Computed values

At the r²SCAN level, ordered PbTe0.2S0.8 (No. 87) shows a density of 7.56 g/cm³, an energy above competing phases of 36 meV/atom and a cohesive energy of 3.41 eV/atom.

According to r²SCAN, SiB4O8 (Pmn21) has a density of 2.73 g/cm³ and a cohesive energy of 6.59 eV/atom.

When NbNaO3 (orthorhombic, Pbcm) is measured, the density is 4.55 g/cm³. At the r²SCAN level, ilmenite-type NbNaO3 shows a density of 4.25 g/cm³, an energy above competing phases of -49 meV/atom and a cohesive energy of 5.95 eV/atom.

According to r²SCAN+rVV10, InMoTe3 (Pm) has a density of 6.12 g/cm³, an energy above competing phases of 82 meV/atom and a cohesive energy of 3.51 eV/atom.

At the r²SCAN level, GaFe4Ti2As (No. 123) shows a density of 8.15 g/cm³, an energy above competing phases of 181 meV/atom and a cohesive energy of 4.46 eV/atom.

According to r²SCAN, Zr3Sc2N4 (No. 164) has a density of 5.89 g/cm³, an energy above competing phases of 36 meV/atom, a cohesive energy of 6.77 eV/atom and a states at Fermi level of 0.22 per eV per atom.

At the r²SCAN level, Be6SiO8 (No. 111) shows a density of 3.08 g/cm³, an energy above competing phases of 68 meV/atom and a cohesive energy of 6.27 eV/atom.

At the r²SCAN level, Ni2TcNb5B6 (No. 8) shows a density of 8.07 g/cm³, an energy above competing phases of 21 meV/atom, a cohesive energy of 6.76 eV/atom and a states at Fermi level of 0.47 per eV per atom.

According to r²SCAN+rVV10, Nb3LiSbBr3Cl4 (No. 156) has a density of 4.47 g/cm³, an energy above competing phases of 134 meV/atom and a cohesive energy of 4.10 eV/atom.

At the r²SCAN+rVV10 level, W2VNaS6 (No. 193) shows a density of 5.43 g/cm³, an energy above competing phases of 12 meV/atom and a cohesive energy of 5.20 eV/atom.

At the r²SCAN+rVV10 level, Zn4BiSb7O16 (No. 6) shows a density of 6.14 g/cm³, an energy above competing phases of 10 meV/atom and a cohesive energy of 4.16 eV/atom.

At the r²SCAN+rVV10 level, PtTe5 (No. 12) shows a density of 8.01 g/cm³, an energy above competing phases of 66 meV/atom, a cohesive energy of 3.25 eV/atom and a states at Fermi level of 0.31 per eV per atom.

According to r²SCAN, Ti2O2N (No. 12) has a density of 4.44 g/cm³, a cohesive energy of 6.71 eV/atom and a states at Fermi level of 0.278 per eV per atom.

At the r²SCAN level, Ta2MgO4 (No. 58) shows a density of 9.63 g/cm³ and a cohesive energy of 6.86 eV/atom.

According to r²SCAN+rVV10, Sn2Ba3O5S2 (No. 123) has a density of 6.17 g/cm³, an energy above competing phases of 28 meV/atom and a cohesive energy of 5.19 eV/atom.

According to r²SCAN+rVV10, InGeSiP (Cc) has a density of 4.47 g/cm³, an energy above competing phases of 64 meV/atom and a cohesive energy of 3.88 eV/atom.

According to r²SCAN+rVV10, In2Cs2O3 (No. 30) has a density of 5.88 g/cm³ and a cohesive energy of 3.74 eV/atom.

Experiment gives WMgO4 (P2/c) a density of 6.89 g/cm³. According to r²SCAN+U, WMgO4 (No. 12) has a density of 5.96 g/cm³ and an energy above competing phases of 32 meV/atom.

According to r²SCAN+U, WBeO4 (No. 88) has a density of 8.42 g/cm³ and an energy above competing phases of 159 meV/atom.

According to r²SCAN, ZnPt2Ti (No. 225) has a density of 13.98 g/cm³, an energy above competing phases of 88 meV/atom, a cohesive energy of 5.20 eV/atom and a states at Fermi level of 0.59 per eV per atom.

At the r²SCAN+rVV10 level, ScAgTeSe (No. 156) shows a density of 6.29 g/cm³, an energy above competing phases of 69 meV/atom and a cohesive energy of 4.23 eV/atom.

According to r²SCAN, YZrCoNiSb2 (R3m) has a density of 7.56 g/cm³, an energy above competing phases of 24 meV/atom and a cohesive energy of 4.90 eV/atom.

At the r²SCAN level, NbSc4P5 (No. 139) shows a density of 3.92 g/cm³, an energy above competing phases of 84 meV/atom, a cohesive energy of 5.44 eV/atom and a states at Fermi level of 0.30 per eV per atom.

According to r²SCAN+rVV10, Sn19Zn4Sr3Ba (No. 160) has a density of 5.97 g/cm³, an energy above competing phases of 42 meV/atom and a cohesive energy of 3.25 eV/atom.